r2SCAN+rVV10 run on Pm-3m VRh3(110) on P-3m1 SrMg2As2(0001) finished: shortest distance across = 2.46 Å, interface dipole = 1.06 eV
r2SCAN meta-GGA run on crystalline Zr3HfN4 on a-Al2O3, with 7 interfacial O atoms per nm² (remark: a learned potential made the glass; this method failed its lab check) finished: effective work function = 4.679 eV
r2SCAN meta-GGA run on CaSi on Si(111), with segregated Se finished: interface energy = -0.16 J/m²
r2SCAN+rVV10 with HSE06 band edges run on P63/mmc WS2(0001) on R-3m TlBiS2(0001) finished: valence offset (film less substrate) = -0.97 eV
dielectric-dependent PBE0 run on amorphous Zn0.6Ho0.4O1.2 on GaN (remark: a learned potential made the glass; 4f levels left out) finished: computed insulator gap = 4.148 eV
HSE06 hybrid DFT run on CdZnTe2 (100) [zincblende (110)] covered by CdTe (110) (remark: not checked against measurements) finished: valence offset (film less substrate) = -0.08 eV, conduction offset (film less substrate) = -0.31 eV
r2SCAN+rVV10 with HSE06 band edges run on Im-3m Li(100) on P63mc KSnAs(10-10) (remark: this method failed a lab check: a barrier's change between two metals on one substrate) finished: electron barrier = 0.32 eV, hole barrier = 0.54 eV
r2SCAN+rVV10 run on Ru (10-10) on PaAs (100) finished: work of separation = 4.44 J/m², shortest distance across = 2.39 Å, contact potential = 1.51 eV
HSE06 + SOC run on interface of GaSb0.875As0.125 with In0.0625Ga0.9375As0.3125Sb0.6875, coherently strained to (110)-oriented AlAs0.125Sb0.875 finished: electron barrier from the first layer into the second = -0.226 eV, hole barrier from the first layer into the second = 0.043 eV, computed first layer's gap = 0.412 eV, computed second layer's gap = 0.228 eV
r2SCAN+rVV10 with HSE06 band edges run on SrCaGe (001) covered by ZrS2 (0001) finished: valence offset (film less substrate) = -1.12 eV, conduction offset (film less substrate) = -0.30 eV
r2SCAN+rVV10 with HSE06 band edges run on SrO2 (001) covered by Rb2TeCl6 (100) finished: valence offset (film less substrate) = 0.00 eV, conduction offset (film less substrate) = -1.63 eV
r2SCAN+rVV10 run on MnTiO3 (0001) on Rb2Te (111) finished: work of separation = 0.56 J/m², shortest distance across = 2.77 Å, interface dipole = 1.18 eV